Calculated properties

third transition state in the aqueous cleavage of the B-O bond of B(OH)2-OSi(OH)3 (a cluster model of borosilicate glass) by H3PO4, 4 further explicit waters, etchant at 1 mol/L, associative path; at this point: B-O breaks | B3LYP-D4/C-PCM | length of the B–O bond to the leaving group: 1.987 angstrom | modulus of the imaginary frequency ωi: 168 cm^-1